Formula & System & Functional & Remark & Ionisation energy [eV] \\
\hline
GeSSe & two-dimensional crystal & PBE & doubtful & 6.01 \\
PtSe2 & two-dimensional crystal, in-plane uniaxial ε = +1.2%, ⊥ shortest lattice translation & HSE06 & - & 6.16 \\
InTe & two-dimensional crystal & PBE & - & 5.42 \\
PbSe & sheet & HSE06@PBE & - & 4.59 \\
TiS2 & sheet, on the lattice of TiSe2 & PBEsol & - & 5.93 \\
HfSn2SSe5 & sheet, +1% uniaxial strain along a shortest lattice vector, other dimensions held & PBE & doubtful & 6.02 \\
ScTeCl & two-dimensional crystal, uniaxial Δa/a_0 = -2%, with a the shortest lattice vector & PW91 & - & 7.03 \\
PbFI & two-dimensional crystal & HSE06 & - & 7.21 \\
ZrPtS4 & two-dimensional crystal & HSE06@PBE & - & 6.37 \\
GeBi2Te4 & two-dimensional crystal, both in-plane lattice constants changed by +2% & r²SCAN & doubtful & 5.50 \\
MoSSe & two-dimensional crystal & r²SCAN+rVV10 & doubtful & 6.22 \\
GeBiSbTe4 & two-dimensional crystal & PBEsol & - & 5.12 \\
LiO4Br & sheet & PBEsol & - & 8.30 \\
GeSb2Se2Te2 & two-dimensional crystal, both in-plane lattice constants changed by +0.75% & PBEsol & doubtful & 5.77 \\
MoSeTe & two-dimensional crystal & TPSS & doubtful & 5.55 \\
Bi2SeTe2 & two-dimensional crystal & r²SCAN & doubtful & 6.13 \\